DFT results

At the DFT-PBEsol level, SnSeS [P4/mbm, #127] (constrained to the PbSeS lattice) shows an electronic density of states near the Fermi level (within about 0.4 eV) of 0.130 states/eV per atom.

According to DFT (LDA), Ta4ReTe10 [Cm, #8] ((001) biaxial strain, ε∥ = +2%, ε⊥ = 0) has an electronic density of states near the Fermi level (within about 0.4 eV) of 0.542 states/eV per atom.

At the MS2 level, Cr2Ru5Rh5 [Pmmm, #47] shows an electronic density of states near the Fermi level (within about 0.4 eV) of 1.093 states/eV per atom.

At the SOGGA level, Ga6N3As2Sb [Cm, #8] shows an electronic density of states near the Fermi level (within about 0.4 eV) of 0.087 states/eV per atom.

According to optPBE-vdW, Ti4ZrTe10 [P-3m1, #164] has an electronic density of states near the Fermi level (within about 0.4 eV) of 0.540 states/eV per atom.

According to LAK, Pd3Ga7 [Im-3m, #229] (remark: doubtful) has an electronic density of states near the Fermi level (within about 0.4 eV) of 0.248 states/eV per atom.

At the DFT-HSE06 level, As8O8Te3S [P4/mmm] shows an electronic density of states near the Fermi level (within about 0.4 eV) of 0.064 states/eV per atom.

At the OFR2 level, BaNiSi [P213] (on the lattice of BaPdSi) shows an electronic density of states near the Fermi level (within about 0.4 eV) of 0.434 states/eV per atom.